First-principles data

Q: What does EV93 give for orthorhombic ordered In0.4Al0.6P0.6As0.4 in Imm2, no. 44?
A: The calculated smallest direct gap is 1.746 eV.

Q: What does LDA give for the (010) surface of CaZrO3 in Cmcm (10.3 Å film)?
A: The calculated smallest direct gap is 2.002 eV.

Task: estimate the HSEsol result for rhombohedral Mg3V2O8 (magnesium orthovanadate) in R-3m, no. 166.
Answer: calculated smallest direct gap 5.113 eV
In experiments on Mg3V2O8 (Cmce), the optical gap is 3.85 eV (fundamental absorption boundary, optical absorption).

Q: What does LDA give for monoclinic Ge1 Si2 Sn3(010) surface in Cm, no. 8 (8.5 Å film, hydrogen-capped)?
A: The calculated smallest direct gap is 1.113 eV.

Task: estimate the HSE06 result for a (11-20)-oriented surface of rhombohedral LaYBi2 intermetallic in R-3m, no. 166 (4.5 Å film).
Answer: calculated smallest direct gap 1.379 eV

Q: What does HSEsol give for a (100)-oriented surface of orthorhombic Sc2Te3 (scandium(III) telluride) in Fddd, no. 70 (6.1 Å film)?
A: The calculated smallest direct gap is 0.975 eV.

Q: What does r2SCAN give for trigonal lithium rhodium sulfide LiRhS2 in P-3m1, no. 164?
A: The calculated smallest direct gap is 1.349 eV.

Task: estimate the HSE06+D3 result for monoclinic ordered HfSe1.5Te0.5 in Pm, no. 6.
Answer: calculated smallest direct gap 0.685 eV

Q: What does HSE06 give for trigonal ordered Hg0.25Zn0.75S(11-20) surface in P3m1, no. 156 (9.6 Å film)?
A: The calculated smallest direct gap is 2.649 eV.

Q: What does r2SCAN+D3(BJ) give for a sheet of Al2Si2P3Br3 in P31m (4 layers)?
A: The calculated smallest direct gap is 2.065 eV.

Q: What does WC give for monoclinic cesium strontium zinc selenide Cs2SrZn2Se4(010) surface in C2/m, no. 12 (6.3 Å film)?
A: The calculated smallest direct gap is 0.818 eV.

Task: estimate the r2SCAN result for a (010) film of TlF (thallium fluoride) (about 9 Å thick, with In for the outermost Tl).
Answer: calculated smallest direct gap 2.748 eV

Task: estimate the PBEsol result for monoclinic scandium silver fluoride ScAgF4(010) surface in P2_1/c, no. 14 (12.9 Å film).
Answer: calculated smallest direct gap 2.354 eV

Task: estimate the r2SCAN result for trigonal magnesium cadmium zinc sulfide MgCd2Zn3S6(10-10) surface in P31m, no. 157 (11.7 Å film).
Answer: calculated smallest direct gap 2.767 eV

Task: estimate the BEEF-vdW result for tetragonal Br1 Cl5 Pt1 Tl2 in I4mm, no. 107.
Answer: calculated smallest direct gap 1.762 eV

Task: estimate the PBEsol result for trigonal Pd2 Se6 Te1(11-20) surface in P-31m, no. 162 (13.4 Å film) (remark: doubtful: the gap is so narrow that the bands may be crossed or inverted).
Answer: calculated smallest direct gap 0.369 eV